DFT results

vdW-DF gives orthorhombic IrPtAl$_{2}$ (Cmmm) a density of states within about 0.2 eV of the Fermi energy of 0.234 states/eV per atom and a Fermi-surface average of v$_{F}$ of 9.251 10⁵ m/s.